Simulation summary

| Formula | Space group | Case | Functional | Computed band gap [eV] |
|---|---|---|---|---|
| MgCd$_{3}$Se$_{2}$Te$_{2}$ | Amm2, no. 38 | - | DFT (LDA) | 0.7 |
| Lu-Mg compound Lu$_{2}$Mg | P6$_{3}$/mmc, no. 194 | on the lattice of Lu2In | DFT-HSE06 | 0.0 |